Ba₄Na₄SeS₃F₄ (I4mm)
functional: r2SCAN
E_mix (ref. BaNaSeF and BaNaSF, both P4/nmm): 2.442 meV per atom

Ba₄Na₄Se₃SF₄ (I4mm)
functional: PBEsol
E_mix (ref. BaNaSeF and BaNaSF, both P4/nmm): 2.137 meV per atom